## Zr3Ga2 (100) surface (P4/mbm), 7.3 Å film
DFT-LDA results
density of states within about 0.2 eV of the Fermi level: 1.421 states/eV per atom

## TiTaNbC3 (110) surface (I4mm), 4.4 Å film
DFT (PBEsol) results
density of states within about 0.2 eV of the Fermi level: 0.404 states/eV per atom

## Mo (Im-3m), (110) surface, 4.5 Å film
spline MEAM (force field) results
surface energy: 2.6 J/m2
experimental value: Mo (bcc, Im-3m): mean surface energy 2.2 J/m²

## Mg17Tl6Al6 (C2)
vdW-DF results
remark: doubtful
density of states within about 0.4 eV of the Fermi level: 0.336 states/eV per atom

## TiSnS2Se2 (C2/m), free-standing 2D crystal, 2 layers
PBE+D3(BJ) results
mean distance to the nearest neighbour: 2.514 Å
height between the outermost atoms: 9.216 Å
mean spacing of the layers: 5.910 Å

## W3MoTe8 (Pm), antimony substituting for tellurium (SbTe) (site 8 of 8), 1 in 16
PBE+D3(BJ) results
substitution energy: 0.5 eV

## Ru2Cu3Al5 (C2/m)
MACE-MPA-0 (machine-learned potential) results
lowest optical phonon at the zone centre (negative if imaginary): 63.16 cm⁻¹

## corundum-type In2O3 (R-3c), (0001) surface, 4.9 Å film
PBE+D3 results
calculated smallest direct gap: 1.148 eV
experimental value: bulk In2O3 (Ia-3): band gap 2.6 eV

## AlN (F-43m), (110) surface, 14.0 Å film
r2SCAN+D3(BJ) results
ionization energy: 5.8 eV
experimental value: AlN (P63mc): ionisation energy 9.5 eV (air-exposed epitaxial film, unchanged after sputter and anneal, synchrotron ARUPS)

## TaNbS2Se2 (Cm)
PBE+D3(BJ) results
density of states within about 0.2 eV of the Fermi level: 0.680 states/eV per atom

## MgHgS2 (11-20) surface (R3m), 6.1 Å film
DFT-LDA results
surface energy: 0.6 J/m2

## HfZrS3Se, free-standing 2D crystal
DFT-LDA results
electron affinity: 5.4 eV